DFT results

* Al0.67Sc0.33N in the flat-layer P6_3/mmc-type hexagonal structure (planarity imposed), 16.7% of cation sites occupied by In, stress-free, one quasi-random Al24Sc16In8N48 cell: r2SCAN+rVV10 effective coordination of N atoms 4.4, mean bond distance of N to its bonded neighbours 2.051 Å
* rock salt AlN with Mg on 25% of the cation sites and Si on 25% of the cation sites, stress-free, one quasi-random Al24Mg12Si12N48 cell: r2SCAN+rVV10 effective coordination of N atoms 5.6, mean bond distance of N to its bonded neighbours 2.006 Å
* cubic rocksalt (B1) Ga0.75Sc0.25N with 16.7% gadolinium substitution on the cation sublattice, stress-free, one quasi-random Ga28Sc12Gd8N48 cell: r2SCAN+rVV10 effective coordination of N atoms 4.6, mean bond distance of N to its bonded neighbours 2.130 Å
* Nb,N-codoped t-ZrO2 (P42/nmc) with 12.5% Nb on the cation sublattice and 6.25% N on the anion sublattice, stress-free, one quasi-random Zr28Nb4O60N4 cell: r2SCAN+rVV10 effective coordination of N atoms 2.7, mean bond distance of N to its bonded neighbours 2.029 Å